With PBE+D3(BJ), we obtain for a neutral Al vacancy (6-fold site) in θ-Al2O3 (space group C2/m) (30-atom cell) a net spin magnetic moment per cell of 3 Bohr magnetons and a maximum local spin moment of 0.438 Bohr magnetons.
With PBEsol, we obtain for δ-WN (space group P-6m2) an average DOS within approximately ±0.2 eV of the Fermi level of 0.492 states/eV per atom and a mean Fermi speed of 7.332 10⁵ m/s.
With PBEsol, we obtain for an antimony dopant on a germanium site (site 1 of 3) in SnSi₅C₃Ge₃ (space group P1) (1 in 6) an average DOS within approximately ±0.4 eV of the Fermi level of 0.144 states/eV per atom.
Experimentally, the (110) surface of InSb (F-43m) has an electron affinity of 4.59 eV (single crystal, (110) face, photoelectric threshold minus gap). With LDA, we obtain for InSb-I(110) surface (11.4 Å film) a CBM depth below vacuum of 4.19 eV.